compound	space group	case	theory	remark	result
amorphous indium gallium zinc oxide with an atomic ratio of In:Ga:Zn = 1:1:4	-	O atom (bonded to 1 Ga and 3 Zn at 1.92 to 2.24 Å), defect-free, quenched sample 1	r2SCAN	such values missed their lab check; a learned potential made the glass	C_Q(¹⁷O) 1.69 MHz; electric-field-gradient (EFG) asymmetry η 0.56
amorphous indium gallium zinc oxide with an atomic ratio of In:Ga:Zn = 4:2:3	-	In atom (bonded to 5 O; 2.38 Å from the defect) at an O vacancy (charge +2; the missing O was bonded to 3 In; nearest metals In at 2.3 Å, In at 2.4 Å, In at 2.7 Å, Ga at 3.0 Å and Zn at 3.1 Å)	LAK on r²SCAN geometries	such values missed their lab check, which had only other elements; a learned potential made the glass; includes a lasting rearrangement of the glass	¹¹⁵In quadrupolar coupling constant C_Q 248 MHz
W–O bond cleavage in WO<sub>2</sub>(OH)-OWO<sub>2</sub>OH (a cluster model of WO<sub>3</sub>) by Cl⁻ in aqueous solution	-	3 further explicit waters, etchant at 1 mol/L, a path on which the metal first binds the new group	ωB97M-V/C-PCM//B3LYP-D4	this method missed its lab check; includes the metal's uptake of water; the metal may hold too few waters; forms with a further bridge, which can be much lower, were left out	product-complex free energy at 25 °C, referenced to the free reactants -10.3 kJ mol⁻¹
perovskite cell of 8 SrTiO<sub>3</sub> units with 4 of its strontium atoms replaced by calcium	-	one quasi-random cell, (001) film at -3% biaxial strain, space group P42mc, pseudocubic axes a ≤ b	PBEsol on r²SCAN+rVV10 geometries	not checked against measurements; for one orientation of the dopants	mean Z*<sub>aa</sub>(Sr) 2.42 e; mean Born effective charge Z*<sub>bb</sub> of Sr 2.42 e; site-averaged BEC of Sr along c 2.82 e; mean Z*<sub>aa</sub>(Ca) 2.57 e; mean Born effective charge Z*<sub>bb</sub> of Ca 2.57 e; site-averaged BEC of Ca along c 2.56 e
unsupported (100) nanosheet comprising 6 cationic layers of orthorhombic Pca21-ZrO<sub>2</sub>	-	polar axis c, at -3% biaxial strain, bare	one-shot HSE06 on r²SCAN+rVV10 orbitals and geometries	not checked against measurements; the k-mesh can miss a band edge	E<sub>ea</sub> relative to the bulk conduction-band edge (mean of both sides) 3.19 eV
amorphous SiO<sub>2</sub> with 4.1 Si-CH<sub>3</sub> groups/nm²	-	O atom (in O2; bonded to O, and to C of the surface) of reacted O3 (split into CH3O (with CH3 from the slab, with no bond to the surface) and O2 (on C and Si)), coverage 0.69 per nm²	PBEsol ΔSCF on r²SCAN+rVV10 geometries	not checked against measurements; one small patch, and a learned potential made the glass; other products may be lower; less sure, as electrons probably drifted into a level that the hole pulls down	core-level O 1s binding-energy shift (relative to O bonded to 2 O in gaseous O3) -8.56 eV
zinc at the [1-10] tilt Σ11 (113) symmetric coincidence-site-lattice grain boundary in FCC Cu	-	substituting for Cu 2.2 Å from the boundary plane, one solute atom per 0.85 nm²	r2SCAN	this method missed its lab check	E<sub>seg</sub> vs. substitutional solute in bulk Cu (E<sub>seg</sub> < 0: segregation favored) -0.02 eV
amorphous indium gallium zinc oxide with an atomic ratio of In:Ga:Zn = 1:1:2	-	Zn atom (bonded to 3 O; 2.95 Å from the defect) at interstitial H (charge +1; as a hydroxyl; nearest metals Zn at 2.4 Å, Zn at 2.6 Å, Zn at 2.9 Å, In at 2.9 Å and In at 3.4 Å)	r2SCAN	not checked against measurements; a learned potential made the glass; without the cell's charged background, about 0.2 eV higher per unit of positive charge; with the core hole its sign may differ	Zn 1s binding energy shift in the initial-state approximation, relative to the Zn mean in the pristine film 1.18 eV; Zn 1s BE shift (initial state only, same atom, defective minus pristine) 0.32 eV
monoclinic HfO2	P21/c	interstitial F, charge -1, atom: O with 3 Hf at 2.06 to 2.11 Å, 1 F at 2.25 Å and 2 O at 2.47 to 2.64 Å, 2.2 Å from the defect	r²SCAN ΔSCF	such values missed their lab check	O 1s core-level shift relative to the same site in the perfect crystal -0.61 eV; O 1s binding energy minus its site-averaged value in the defect-free lattice -0.85 eV; initial-state O 1s binding-energy shift with respect to the corresponding site in the pristine crystal -0.59 eV; screening contribution to the O 1s binding-energy shift with respect to the corresponding site in the pristine crystal -0.02 eV
aqueous conversion of [In(C6H8N3O2)(H2O)3]²⁺ (octahedral, singlet, ligand bound by 1 amine N, 1 carboxyl O and 1 ring N, protonated at ring N) to [In(C6H10N3O2)(OH)2(H2O)3]²⁺ (octahedral, singlet, ligand bound by 1 carboxyl O, protonated at amine N and ring N ×2)	-	balanced by liquid water; ligand, in any protonation state: L-histidinate	ωB97M-V/SMD//B3LYP-D4 with no outer waters	not checked against measurements	standard ΔG at 25 °C 27.4 kJ mol⁻¹
Bi	R-3m	cleavage on the (01-12) plane, A7 structure, cut between atomic planes 3.07 Å apart	r2SCAN	not checked against measurements	sum of the unrelaxed surface energies of the two cleavage faces (γ<sub>1</sub> + γ<sub>2</sub>) 0.935 J m⁻²; theoretical cohesive strength for rigid-block separation 6.62 GPa; displacement jump at peak traction 0.55 angstrom; rigid separation energy per cut bond 0.65 eV
Zr–O bond cleavage in Zr(OH)<sub>3</sub>-OZr(OH)<sub>3</sub> (a cluster model of ZrO<sub>2</sub>) by aqueous NH<sub>2</sub>OH attacking through its O atom	-	3 further explicit waters, etchant at 1 mol/L, an alternative to the lowest path found, a path on which the metal first binds the new group	ωB97M-V/C-PCM//B3LYP-D4	this method missed its lab check; the metal has fewer neighbors than in many solids, so may react far more easily than its film; the metal may hold too few waters; ωB97M-V's barriers on metals are below measured ones; forms with a further bridge, which can be much lower, were left out	Gibbs energy of activation at 25 °C taken as the largest increase from the reactants or any preceding minimum 94.4 kJ mol⁻¹